| Formula | Case | Theory | Remark | E_ads of the molecule (negative = bound) [eV] |
|---|---|---|---|---|
| bare Mo(110) | MoCl5 adsorbed on a full inhibitor layer of hexanethiol (bound by HexSH → C6H13* + S* + ½ H2; 2.6 per nm²), less one molecule per cell,, 1.54 nm² cell | optB88-vdW//r²SCAN+rVV10 | not checked against measurements; its electronic state is in doubt | -5.89 |
| bare ruthenium(0001) | (cyclopentadienyl)tris(dimethylamido)hafnium adsorbed on a full inhibitor layer of C6H6 (bound by C6H6 → C6H6*; 2.5 per nm²), slab cell with a surface area of 1.57 nm² | rev-vdW-DF2//r²SCAN+rVV10 | not checked against measurements | -0.70 |
| amorphous TiO2 with 4.1 OH per nm² | MoCl5 adsorbed on a full inhibitor layer of acetylacetone (enol) (bound by Hacac + OH* → C5H7O2* + H2O; 2.0 per nm²), less one molecule per cell,, 1.46 nm² cell | HSE06-D3(BJ)//r²SCAN+rVV10 | not checked against measurements; one patch of a glass that a learned potential made | -1.37 |
| a-Al2O3 with an OH site density of 7.2 sites/nm² | tetrakis(dimethylamido)hafnium adsorbed on a full inhibitor layer of butylphosphonic acid (bound by BuPO3H2 + OH* → PC4H10O3* + H2O; 5.4 per nm²), less one molecule per cell,, slab cell with a surface area of 1.11 nm² | HSE06-D3(BJ)//r²SCAN+rVV10 | not checked against measurements; one patch of a glass that a learned potential made; the reference layer relaxed to a lower form; the slab has a lower form | -0.88 |
| amorphous Si3N4 with 4.3 F and 4.3 NH per nm² | MoCl5 adsorbed, 1.16 nm² cell | rev-vdW-DF2//r²SCAN+rVV10 | not checked against measurements; one patch of a glass that a learned potential made; the slab has a lower form | -0.82 |
| bare Cu(111) | HfCl4 adsorbed on a full inhibitor layer of iodoethane (bound by EtI → C2H5* + I*; 2.7 per nm²), less one molecule per cell,, 1.48 nm² cell | r²SCAN+rVV10 | not checked against measurements | -1.37 |
| α-cristobalite SiO2(101) with 4.9 Cl per nm² | HfCl4 adsorbed, 1.63 nm² cell | rev-vdW-DF2//r²SCAN+rVV10 | not checked against measurements | -0.29 |
| bare tungsten(110) | bis(ethylcyclopentadienyl)ruthenium adsorbed on a full inhibitor layer of acetylacetone (enol) (bound by Hacac → C5H7O2* + ½ H2; 2.7 per nm²), slab cell with a surface area of 1.48 nm² | optB88-vdW//r²SCAN+rVV10 | not checked against measurements | -0.96 |
| hydroxylated monoclinic ZrO2(-111), with 4.5 bridging OH per nm², carrying the product of Mo(CO)6 → Mo(CO)5* + CO | H2 adsorbed, 1.33 nm² cell | ωB97M-V//r²SCAN+rVV10 | not checked against measurements | -0.23 |
| bare C54-TiSi2(001) | acetic acid adsorbed, 1.57 nm² cell | optB88-vdW//r²SCAN+rVV10 | not checked against measurements; includes a rearrangement of the surface; the slab has a lower form | -2.10 |
| bare platinum(111) | tricarbonyl(trimethylenemethane)ruthenium adsorbed on a full inhibitor layer of aniline (bound by aniline → aniline*; 1.8 per nm²), less one molecule per cell,, slab cell with a surface area of 1.67 nm² | optB88-vdW//r²SCAN+rVV10 | not checked against measurements | -3.41 |
| clean TiN(100) | bis(tert-butylimido)bis(dimethylamido)molybdenum adsorbed on a full inhibitor layer of 3-hexyne (bound by hexyne → C6H9* + ½ H2; 2.8 per nm²), less one molecule per cell,, slab cell with a surface area of 1.78 nm² | optB88-vdW//r²SCAN+rVV10 | not checked against measurements | -1.32 |
| a-InGaZnO4 with an OH site density of 6.9 sites/nm² | aniline adsorbed, slab cell with a surface area of 1.16 nm² | rev-vdW-DF2//r²SCAN+rVV10 | not checked against measurements; one patch of a glass that a learned potential made; the slab has a lower form | -0.99 |
| bare WC(0001), ending in W | MoCl5 adsorbed, 0.88 nm² cell | RPBE//r²SCAN+rVV10 | not checked against measurements; a lower, reacted state exists; the adsorbed molecule has a nearly broken bond | -3.70 |
| amorphous HfO2 with 6.7 OH per nm² | bis(ethylcyclopentadienyl)ruthenium adsorbed on a full inhibitor layer of aniline (bound by aniline + OH* → C6H6N* + H2O; 4.2 per nm²), less one molecule per cell,, 1.19 nm² cell | rev-vdW-DF2//r²SCAN+rVV10 | not checked against measurements; one patch of a glass that a learned potential made | -0.68 |
| Cu2O(100) with 5.6 bridging OH per nm² (a model of copper's native oxide) | tetrakis(dimethylamido)hafnium adsorbed on a full inhibitor layer of aniline (bound by aniline + OH* → C6H6N* + H2O; 4.2 per nm²), 1.43 nm² cell | HSE06-D3(BJ)//r²SCAN+rVV10 | not checked against measurements | -0.75 |